Calculated properties

orthorhombic La3Ge2Cl (010) [Immm] | r²SCAN | work function Φ 3.16 eV
tetragonal ScWC2 (100) [I4_1/amd] | r²SCAN | work function Φ 3.37 eV
BiMn2O6 [P-31m], (10-11) surface | r²SCAN | work function Φ 6.57 eV
CsCl-type NiSi (110), non-spin-polarized | r²SCAN | work function Φ 4.74 eV; vs measured: NiSi (Pnma): work function 4.82 eV
rhombohedral Sc8HfN6 (2-1-13) [R-3] | r²SCAN | work function Φ 3.00 eV
Hf2ZrC2 [R-3m], (01-15) surface | r²SCAN | work function Φ 3.70 eV
Sc3Hf2N4 [C2/m], (201) surface | r²SCAN | work function Φ 3.07 eV
monoclinic Sc2Hf2N3 (201) [C2/m] | r²SCAN | work function Φ 2.88 eV
orthorhombic Sc4TeS2 (001) [Cmcm] | r2SCAN+rVV10 | work function Φ 3.41 eV
orthorhombic NaGd4S5 (105) [Immm] | r²SCAN | work function Φ 2.40 eV
orthorhombic HfZr2C3 (130) [Immm] | r²SCAN | work function Φ 4.08 eV
alpha-MoB (001) | r²SCAN | work function Φ 4.59 eV
monoclinic LiSrCu (100) [C2/m] | r²SCAN | work function Φ 2.80 eV
SrIrIn4 [Pmma], (101) surface | r²SCAN | work function Φ 3.54 eV
hexagonal Ti4SiC2 (10-10) [P6_3/mmc] | r²SCAN | work function Φ 3.64 eV
Ti3MoGa2 [P-3m1], (10-10) surface | GGA-PBEsol | work function Φ 3.99 eV